Computed values

formula & space group & case & functional & result \\
\hline
Se$_4$SnZr & - & freestanding sheet, +4.8% in-plane uniaxial strain perpendicular to the shortest lattice vector, other dimensions fixed & DFT (PBEsol) & mean distance to the nearest neighbour 2.686 Å; height between the outermost atoms 3.121 Å; shortest distance from Se to its first shell of neighbours 2.676 Å; longest distance from Se to its first shell of neighbours 2.842 Å \\
MoNbO$_4$ & No. 65 & - & DFT (PBE) & volume 11.6 Å³/atom \\